DFT results

intermetallic Sr₂Au₃GaAl₄ (P4̄m2, #115)
functional: r²SCAN
electrons per atom (filled shells, Al 3p): 2.5
band centre from the Fermi level (filled shells, Al 3p): -2.96 eV

thorium germanide Th₂Ge (I4/mcm, #140)
functional: r²SCAN
bulk modulus: 83 GPa